Calculated properties

We ran harmonic transition-state theory on optB88-vdW//rev-vdW-DF2 on c-[C(CHCH3)CHCHCHCH]* + O* → c-[C(CHCH2)CHCHCHCH]* + OH* on Ir(111) (remark: the same calculation in rev-vdW-DF2 missed its lab check on barriers; a lower path, on which other bonds change too, may exist) and found that its log10 of the forward rate constant in s⁻¹ (200 °C, per site at unit coverages) is -2.4, its log10 of the forward rate constant in s⁻¹ (300 °C, per site at unit coverages) is 0.4, its log10 of the forward rate constant in s⁻¹ (400 °C, per site at unit coverages) is 2.3 and its log10 of the backward rate constant in s⁻¹ (300 °C, per site at unit coverages) is 2.4.
When NH2(ads) → NH(ads) + H(ads) on the Cu(111) surface is calculated with harmonic transition-state theory on optB88-vdW//rev-vdW-DF2 (remark: the same calculation in rev-vdW-DF2 missed its lab check on barriers), the log10 of the forward rate constant in s⁻¹ (200 °C) is -1.1, the log10 of the forward rate constant in s⁻¹ (300 °C) is 1.4, the log10 of the forward rate constant in s⁻¹ (400 °C) is 3.1 and the log10 of the backward rate constant in s⁻¹ (300 °C, per site at unit coverages) is 4.5.
When CH2OH(ads) → HCHO(ads) + H(ads) on the Mo(110) surface is calculated with harmonic transition-state theory on r²SCAN+rVV10//rev-vdW-DF2 (remark: the same calculation in rev-vdW-DF2 missed its lab check on barriers), the log10 of the forward rate constant in s⁻¹ (200 °C) is 7.2, the log10 of the forward rate constant in s⁻¹ (300 °C) is 8.2, the log10 of the forward rate constant in s⁻¹ (400 °C) is 8.9 and the log10 of the backward rate constant in s⁻¹ (300 °C, per site at unit coverages) is -4.2.
We ran harmonic transition-state theory on optB88-vdW//rev-vdW-DF2 on CN* → C* + N* on Ru(0001) (remark: the same calculation in rev-vdW-DF2 missed its lab check on barriers; the barrier may be too low, as DFT didn't follow the whole path) and found that its log10 of the forward rate constant in s⁻¹ (200 °C) is -2.0, its log10 of the forward rate constant in s⁻¹ (300 °C) is 0.6, its log10 of the forward rate constant in s⁻¹ (400 °C) is 2.4 and its log10 of the backward rate constant in s⁻¹ (300 °C, per site at unit coverages) is -6.6.